Simulation summary

zinc-blende ZnS (space group F-43m) (+3% shear strain between [110] and [001]) was studied in WC, where its energy relative to the unstrained cell equals 2.329 meV/atom and its shear stress equals 1.381 GPa. MnAu2 (space group I4/mmm) (-1.5% biaxial strain in the (001) plane) was studied in MACE-MPA-0 (machine-learned potential), where its energy relative to the unstrained cell equals 3.033 meV/atom and its mean in-plane stress, positive in tension equals -1.824 GPa. Within SevenNet-l3i5 (machine-learned potential), D023 ZrAl3 (space group I4/mmm) (-2% biaxial strain in the (001) plane) is found to have an energy relative to the unstrained cell of 7.334 meV/atom and a mean in-plane stress, positive in tension of -3.555 GPa. An atomically thin sheet of ordered GeS$_{0.5}$Se$_{0.5}$ (under an in-plane biaxial strain of +0.5%) was studied in rev-vdW-DF2, where its energy relative to the unstrained cell equals 0.326 meV/atom and its mean in-plane stress, positive in tension equals 0.286 N/m. orthorhombic tridymite (SiO$_{2}$) (space group C222$_{1}$) (+4.5% axial strain in the [010] direction) was studied in non-SCC DFTB (tight binding), where its energy relative to the unstrained cell equals 7.906 meV/atom and its uniaxial stress, positive in tension equals 4.556 GPa. hcp Cu (space group P6$_{3}$/mmc) (+2.25% biaxial strain parallel to (10$\bar{1}$0)) was studied in SevenNet-l3i5 (machine-learned potential), where its energy relative to the unstrained cell equals 6.846 meV/atom and its mean in-plane stress, positive in tension equals 4.029 GPa. Sn$_{3}$Ti$_{5}$ (space group P6$_{3}$/mcm) (+2.4% biaxial strain parallel to (0001)) was studied in PET-OMat-S (machine-learned potential), where its energy relative to the unstrained cell equals 16.36 meV/atom and its mean in-plane stress, positive in tension equals 5.477 GPa. Within r2SCAN+rVV10, ordered W$_{0.5}$Mo$_{0.5}$S$_{2}$ (space group P$\bar{6}$m2) (+1.5% biaxial strain parallel to (0001)) is found to have an energy relative to the unstrained cell of 7.312 meV/atom and a mean in-plane stress, positive in tension of 4.296 GPa. CoAgCu3 (space group I4mm) (+0.8% biaxial strain in the (001) plane) was studied in EAM (force field), where its energy relative to the unstrained cell equals 0.387 meV/atom and its mean in-plane stress, positive in tension equals 0.572 GPa. Within GGA-PBE, wurtzite MgTe (space group P6$_{3}$mc) (-1.2% biaxial strain parallel to (0001)) is found to have an energy relative to the unstrained cell of 2.078 meV/atom and a mean in-plane stress, positive in tension of -0.740 GPa. MnP-type FeAs (space group Pnma) (-2.4% biaxial strain in the (010) plane) was studied in MACE-MPA-0 (machine-learned potential), where its energy relative to the unstrained cell equals 8.387 meV/atom and its mean in-plane stress, positive in tension equals -4.456 GPa. Within GFN1-xTB (tight binding), ordered Ge$_{0.125}$Si$_{0.875}$ (space group Pm) (-1.2% axial strain in the [001] direction) is found to have an energy relative to the unstrained cell of 1.256 meV/atom and a uniaxial stress, positive in tension of -1.495 GPa. Sn$_{2}$Cu$_{2}$Th (space group P4/nmm) (+1% biaxial strain parallel to (001)) was studied in r²SCAN, where its energy relative to the unstrained cell equals 1.007 meV/atom and its mean in-plane stress, positive in tension equals 0.814 GPa. Y2ScInN4 (space group C2/m) (-1% biaxial strain in the (100) plane) was studied in PET-MAD-S 1.6 (machine-learned potential), where its energy relative to the unstrained cell equals 3.220 meV/atom and its mean in-plane stress, positive in tension equals -3.945 GPa. Within LDA, WS2 (space group P63/mmc) (-2% biaxial strain in the (0001) plane) is found to have an energy relative to the unstrained cell of 14.15 meV/atom and a mean in-plane stress, positive in tension of -6.783 GPa. Within rev-vdW-DF2, Bi$_{2}$SnSb$_{2}$Te$_{7}$ (space group P3m1) (+0.8% biaxial strain parallel to (0001)) is found to have an energy relative to the unstrained cell of 0.826 meV/atom and a mean in-plane stress, positive in tension of 0.502 GPa.